Formula	Space group	Method	Result
rhombohedral ZnCdCa3As2Se2	R3m	DD-RSH-CAM with spin-orbit coupling	offset of the lowest direct gap above the band gap calculated with DD-RSH-CAM 0.00 eV
rhombohedral Pd6B	R-3	DFT (r2SCAN)	computed VBM–CBM gap 0.00 eV